Simulation summary

Crystal, Space group, System, Method, Atomic spin population (Voronoi partitioning) [electrons]
monoclinic zirconia, P21/c, "hafnium-carbon pair (Hf_Zr–C_O), charge +3, spin 1/2, on the O site with 3 Zr at a mean 2.09 Å, about C1 symmetry, nucleus: Hf with 6 O at 2.03 to 2.30 Å and 1 C at 2.46 Å, part of the defect, 2.46 Å from the atom with the most spin", DD-PBE0 on HSE06 geometries, 0.050